First-principles data

| formula | space group | method | result |
|---|---|---|---|
| C2Nb3Sn2V | P3m1, #156 | r²SCAN | Nb 4d orbital occupancy per atom 4.2; EF-referenced center of mass of the occupied Nb 4d partial DOS -3.34 eV; V 3d orbital occupancy per atom 3.9; EF-referenced center of mass of the occupied V 3d partial DOS -2.45 eV; Sn 5s orbital occupancy per atom 1.4; EF-referenced center of mass of the occupied Sn 5s partial DOS -7.97 eV |
| As4HfNi2Pd2Ti2 | Pm, #6 | r²SCAN | Hf 5d orbital occupancy per atom 3.2; EF-referenced center of mass of the occupied Hf 5d partial DOS -3.34 eV; Ti 3d orbital occupancy per atom 2.9; EF-referenced center of mass of the occupied Ti 3d partial DOS -2.28 eV; Ni 3d orbital occupancy per atom 8.9; EF-referenced center of mass of the occupied Ni 3d partial DOS -2.15 eV |
| C13H12ClN3O3S | P-1, #2 | r2SCAN+rVV10 | N 2p orbital occupancy per atom 3.7; occupied N 2p band centre relative to the VBM -4.98 eV; S 3p orbital occupancy per atom 1.5; occupied S 3p band centre relative to the VBM -7.58 eV; Cl 3p orbital occupancy per atom 5.1; occupied Cl 3p band centre relative to the VBM -3.28 eV |
| ordered Cs0.5Rb0.5TlBr2 | P2/m, #10 | r2SCAN+rVV10 | Tl 6p orbital occupancy per atom 0.8; Br 4p orbital occupancy per atom 5.6; occupied Br 4p band centre relative to the VBM -1.35 eV |
| AlGaIrRh | F-43m, #216 | r²SCAN | Ga 4p orbital occupancy per atom 2.2; EF-referenced center of mass of the occupied Ga 4p partial DOS -5.38 eV; Al 3p orbital occupancy per atom 2.0; EF-referenced center of mass of the occupied Al 3p partial DOS -5.37 eV |
| C8H11FN6O7 | Cc, #9 | r2SCAN+rVV10 | N 2p orbital occupancy per atom 3.4; occupied N 2p band centre relative to the VBM -5.61 eV; F 2p orbital occupancy per atom 5.2; occupied F 2p band centre relative to the VBM -6.01 eV |
| AsCa4I2Sb | P2/m, #10 | r2SCAN+rVV10 | As 4p orbital occupancy per atom 5.0; occupied As 4p band centre relative to the VBM -1.23 eV; I 5p orbital occupancy per atom 5.7; occupied I 5p band centre relative to the VBM -4.10 eV |
| AlGeW6 | Pm-3, #200 | r²SCAN | W 5d orbital occupancy per atom 5.0; EF-referenced center of mass of the occupied W 5d partial DOS -3.26 eV; Al 3p orbital occupancy per atom 2.4; EF-referenced center of mass of the occupied Al 3p partial DOS -4.08 eV; Ge 4s orbital occupancy per atom 1.3; EF-referenced center of mass of the occupied Ge 4s partial DOS -10.73 eV |